Computed values

CuTe on Ge(111) was studied in r²SCAN with HSE06 band edges (remark: this method failed its lab check), where its φ$_{Bn}$ equals 0.24 eV and its φ$_{Bp}$ equals 0.41 eV.

a LiAlGe(110) (F-43m)/zirconia(110) (Pca2$_{1}$) junction was studied in r²SCAN+rVV10, where its W$_{sep}$ equals 1.52 J/m2, its minimum atom–atom distance between film and substrate equals 1.77 angstrom and its interface dipole equals 1.85 eV.

Within r²SCAN+rVV10, a Nb$_{4}$N$_{5}$(001) (I4/m)/carbon(100) (Fd-3m) junction is found to have a minimum atom–atom distance between film and substrate of 1.48 angstrom and an interface dipole of -2.41 eV.

a molybdenum ditelluride (0001) (P6$_{3}$/mmc)/La$_{4}$O$_{4}$Se$_{3}$(110) (Amm2) junction was studied in r²SCAN+rVV10, where its W$_{sep}$ equals 0.46 J/m2, its minimum atom–atom distance between film and substrate equals 3.10 angstrom and its interface dipole equals 0.42 eV.